cubic Ni₃ZrB [Pm-3m] | MACE-MPA-0 (machine-learned potential) | longitudinal acoustic velocity (polycrystalline average) 5.210 km s⁻¹ | transverse elastic wave velocity in the polycrystal 1.993 km s⁻¹ | Debye temperature (elastic) 291.4 K
Sr2MnCdO2Se2 [Cm] | GGA-PBEsol | longitudinal acoustic velocity (polycrystalline average) 4.213 km s⁻¹ | transverse elastic wave velocity in the polycrystal 2.201 km s⁻¹ | Debye temperature (elastic) 264.1 K